Simulation summary

compound	symmetry	case	theory	remark	result
tetragonal FeRu6Sb	P4/mmm	on the lattice of FeNi6Sb	GGA-PBEsol	-	electronic density of states near the Fermi level (within about 0.2 eV) 0.798 states/eV per atom
RuRhPtAl	F-43m	-	r²SCAN	-	electronic density of states near the Fermi level (within about 0.2 eV) 1.412 states/eV per atom; average vF 2.159 10⁵ m/s
orthorhombic TaMoN2	Pmma	-	HSE06	-	electronic density of states near the Fermi level (within about 0.2 eV) 0.349 states/eV per atom; Hill shear modulus 204.5 GPa; polycrystalline Young's modulus (Hill) 519.9 GPa; polycrystalline Poisson's ratio ν (Hill average) 0.271; longitudinal wave speed cL in a polycrystal 7.228 km s⁻¹; transverse acoustic velocity vT in polycrystalline form 4.050 km s⁻¹
SnGe3C6	R3m	-	GGA-PBEsol	-	electronic density of states near the Fermi level (within about 0.2 eV) 0.179 states/eV per atom
rhombohedral SrIn	R-3m	started as R-3m	GGA-PBEsol	-	electronic density of states near the Fermi level (within about 0.2 eV) 0.366 states/eV per atom; average vF 2.934 10⁵ m/s; Hill shear modulus 14.49 GPa; polycrystalline Young's modulus (Hill) 36.11 GPa; single-crystal elastic constant C11 46.79 GPa; single-crystal elastic constant C12 23.05 GPa
CaSnS3	Pm-3m	at 12 GPa	r²SCAN	-	electronic density of states near the Fermi level (within about 0.2 eV) 0.300 states/eV per atom; Hill shear modulus 43.50 GPa; polycrystalline Young's modulus (Hill) 116.1 GPa; single-crystal elastic constant C11 223.9 GPa; single-crystal elastic constant C12 63.48 GPa; single-crystal elastic constant C44 28.15 GPa
monoclinic Fe2Pd2Ni3	C2/m	-	LDA+SOC	-	electronic density of states near the Fermi level (within about 0.2 eV) 1.014 states/eV per atom; maximum local spin moment 2.697 μB; largest absolute orbital contribution to an atom's magnetic moment 0.056 μB
Au6InSb	Pmm2	+1.5% uniaxial strain along [100]	HSE06	doubtful: the k-mesh, or the interpolation on it, may be too coarse	electronic density of states near the Fermi level (within about 0.2 eV) 0.255 states/eV per atom